First-principles data

Q: What does r2SCAN + T-matrix and Boltzmann transport give for B_{Si} in 4H-SiC (4H, hex. Si site, net charge -1, excl. free-carrier scattering, orientation avg.) (remark: this method missed its lab check on dopants that give free carriers; the defect's scattering is probably a little low)?
A: The κ_lat(300 K) at a defect concentration of 1×10¹⁷ cm⁻³ is 429 W m-1 K-1, the phonon thermal conductivity at 300 K and a defect density of 1 × 10¹⁸ cm⁻³ is 428 W m-1 K-1, the phonon contribution to the thermal conductivity at 300 K with 1 × 10¹⁹ defects per cm³ is 419 W m-1 K-1, the k_ph (300 K, defect conc. 1e20 cm⁻³) is 363 W m-1 K-1 and the κ_L at 300 K with 1 × 10²¹ defects/cm³ is 218 W m-1 K-1.

Q: What does r2SCAN meta-GGA give for tetragonal (P42/nmc) HfO2 with La on 12.5% of the cation sites and compensating vacancies on 3.12% of the O sites, with the dopants clustered on neighbouring sites (σ = 0, Hf28La4O62 supercell) (remark: the same calculation in r2SCAN+rVV10 missed its lab check; the tetragonal cell is distorted, and is tetragonal only on average)?
A: The mean strain-clamped static permittivity, electronic plus ionic is 29.0, the lowest principal static κ at fixed strain is 23.3, the middle eigenvalue of the static dielectric tensor at fixed strain is 28.7 and the maximum principal value of the clamped static dielectric tensor (constant strain) is 35.1.

Q: What does optB88-vdW//rev-vdW-DF2 give for F atom adsorbed on Rh(111) at an AlF precoverage of 9.9 nm⁻² (simulation cell of 1.01 nm² in the surface plane) (remark: the same calculation in rev-vdW-DF2 missed its lab check on clean surfaces; the layer rearranges into a higher form than its reference, and a lower one may exist)?
A: The adsorption energy (negative values indicate binding) is -2.33 eV and the shift in adsorption energy vs. the clean surface (positive if weaker) is 1.41 eV.

Task: estimate the r2SCAN+rVV10 result for one NH3 molecule in normal-density SiO2 continuous random network generated by bond switching (remark: not checked against measurements; the glass is a bond-switching model).
Answer: E_sol (most stable site, vs. free gas, < 0 if bound, median of 5 cells) -0.82 eV and ZPE-corrected solution energy at the most stable site (relative to the free gas, negative if bound, median of 5 cells) -0.66 eV

Task: estimate the transition-state theory on rev-vdW-DF2//r2SCAN+rVV10 result for the reaction GeCl2(g) + Cl* → GeCl3* (insertion in a surface bond) at a surface Ge atom next to Ge on Cl-covered Si(001)-2×1 (2.36 nm² cell) (remark: not checked against measurements).
Answer: log₁₀ of the rate of crossing the barrier from the gas, per free site, in s⁻¹, at p = 1 Torr and T = 400 °C -2.0, log₁₀ of the rate of crossing the barrier from the gas, per free site, in s⁻¹, at p = 1 Torr and T = 600 °C -1.2, log₁₀ of the rate of crossing the barrier from the gas, per free site, in s⁻¹, at p = 1 Torr and T = 800 °C -0.7, log₁₀ of the rate of crossing the barrier from the gas, per free site, in s⁻¹, at p = 1 Torr and T = 1000 °C -0.4, log10(k/s⁻¹) from the adsorbed state at 400 °C 7.0 and log10(k/s⁻¹) from the adsorbed state at 600 °C 8.1

Q: What does binary-encounter-Bethe (BEB) theory on Hartree-Fock orbitals with an ωB97M-V threshold give for gaseous ZnCl(OCH2CF3) (name: chloro(2,2,2-trifluoroethoxo)zinc) (remark: not checked against measurements)?
A: The total cross section for ionization by electron impact at 12 eV is 0.121 Å², the total cross section for ionization by electron impact at 15 eV is 0.959 Å², the total cross section for ionization by electron impact at 20 eV is 2.85 Å², the total cross section for ionization by electron impact at 30 eV is 6.62 Å², the total cross section for ionization by electron impact at 50 eV is 10.7 Å² and the total cross section for ionization by electron impact at 70 eV is 12.3 Å².

Task: estimate the DD-PBE0 result for N on O's site in amorphous In-Ga-Zn oxide (In:Ga:Zn = 2:1:2) (at an O site originally bonded to Ga at 1.80 Å, Zn at 1.96 Å, In at 2.10 Å) (remark: a learned potential made the glass; not checked against measurements, and a related check on crystals missed; a single hole may be bound too weakly; one site in one model).
Answer: correlation energy U including structural relaxation 0.72 eV

Q: What does HSE06-D3(BJ)//r2SCAN+rVV10 with a ωB97M-V cluster correction give for the etch step (*N)2(*NH)Si(CH3) + HF(g) → (*N)2SiF(CH3)···*NH2 (HF adding across the Si-N back bond (to *NH)) on β-Si3N4(0001) with NH2 and NH coverages of 6.0 and 6.0 nm⁻² (periodic slab with a lateral area of 1.50 nm²) (remark: r2SCAN+rVV10 missed its lab check on barriers; a higher saddle may lie on the way)?
A: The energy barrier from the adsorbed reactants to the transition state is 1.49 eV, the ΔE_TS vs. isolated reactants is 0.76 eV and the E_a,rev is 0.19 eV.

Task: estimate the HSE06 ΔSCF on r2SCAN geometries result for the O atom (of those within 4 Å) whose 1s level changes most at interstitial H (charge -1) in amorphous InGaZnO_x (In/Ga/Zn molar ratio 4/2/3) (remark: not checked against measurements; a learned potential made the glass; some sites include a lasting rearrangement of the glass; most sites probably have a lower form).
Answer: 1σ of the O 1s CLS (N = 23 sites) 0.42 eV

Task: estimate the ωB97M-V//r2SCAN+rVV10 result for the ligand transfer F* + TiCl4 → Cl* + TiFCl3, which hands Cl to a top Al atom (originally bonded to 5 F) on α-AlF3(11-20) (lateral cell area of 1.39 nm²) (remark: not checked against measurements).
Answer: energy of reaction between the separated reactants and the separated products 0.00 eV, reaction energy with products still adsorbed, relative to the separated reactants -1.64 eV and E_des of the gaseous product 1.64 eV

Task: estimate the RPBE-D3//r2SCAN+rVV10 result for adsorbed SiF2 on a bare α-Al2O3 (0001) surface (coverage 0.73 per nm², reacted: split into Si (on O) and 2 × F (on Al), 2 Si-F bonds opened) (remark: not checked against measurements; other products may be lower).
Answer: energy of reactive adsorption from the gas phase, negative for exothermic adsorption -3.35 eV

Task: estimate the r2SCAN meta-GGA result for a Zn atom (bonded to 4 O; 3.31 Å from the defect) at an O vacancy (charge 0; the missing O was bonded to 1 In and 3 Zn; nearest metals In at 1.9 Å, Zn at 2.0 Å, Zn at 2.5 Å, Zn at 2.6 Å and Zn at 3.3 Å) in amorphous In-Zn oxide (In:Zn = 1:2) (remark: such values missed their lab check; a learned potential made the glass; the structure isn't a minimum in HSE06; includes a lasting rearrangement of the glass).
Answer: QCC C_Q for Zn-67 -16.4 MHz and EFG asymmetry parameter η 0.39

Q: What does harmonic transition-state theory on RPBE//rev-vdW-DF2 give for the reaction Rh(acac)(CO)2* + H* → Rh(CO)2* + Hacac* on Al/Rh-terminated RhAl(110) (Hacac: acetylacetone (enol), acac: acetylacetonate) (remark: the saddle is only one stage's, and another may be higher; DFT didn't follow the whole path)?
A: The log10 of the forward rate constant in site⁻¹ s⁻¹ at 200 °C and unit coverages is 10.5, the log10 of the forward rate constant in site⁻¹ s⁻¹ at 300 °C and unit coverages is 11.3, the log10 of the forward rate constant in site⁻¹ s⁻¹ at 400 °C and unit coverages is 11.8 and the log10 of the reverse rate constant in s⁻¹ at 300 °C, per site at unit coverages is 10.9.

Q: What does rev-vdW-DF2//r2SCAN+rVV10 give for the reaction Hf(NMe2)4 → HfC8H24N4(H2)* (in which the surface's O-H bond parts, with what it took from the surface in brackets; Hf(NMe2)4 = tetrakis(dimethylamido)hafnium) at a full inhibitor layer of trimethoxy(propyl)silane (bound by Si(nPr)(OMe)3 + H* → SiC5H13O2* + CH4O; 1.6 per nm²), less one molecule per cell, on a-Ta2O5 with an OH site density of 4.7 sites/nm² (lateral cell area: 1.27 nm²) (remark: not checked against measurements; one patch of a glass that a learned potential made; the slab has a lower form)?
A: The reaction energy with the products still adsorbed, referenced to the separated reactants is -1.49 eV.

Q: What does r2SCAN meta-GGA give for a nearest-neighbor Si_{Ga}–v_{Zn} pair in monoclinic InGaZnO4 [P2/m] (ordered rows of gallium and zinc, defect charge -1)?
A: The Bader charge on a single O atom at 1.1 Å from the defect centre is -1.49 e, the mean QTAIM charge q(O) of 2 atoms 2.4 Å from the centre of the defect is -1.49 e, the Bader charge on a single O atom at 2.5 Å from the defect centre is -1.22 e, the Bader charge on a single O atom at 2.8 Å from the defect centre is -1.27 e, the Bader charge on a single Ga atom at 2.8 Å from the defect centre is 1.95 e and the mean QTAIM charge q(Zn) of 2 atoms 2.8 Å from the centre of the defect is 1.33 e.

Q: What does optB88-vdW on rev-vdW-DF2 geometries give for an ordered monolayer of the thiol C12H26S (R-SH → RS* + H*, R = dodecyl, H* on a surface anion) on bare rutile SnO2(110) (remark: not checked against measurements; sensitive to the slab's thickness; a small difference, which magnifies errors; at one density or more, the slab's gap closes, so charge may pass between its sides)?
A: The reaction energy per additional molecule as coverage goes from 3.11 to 4.66 nm⁻² (negative if favourable) is -1.5 eV.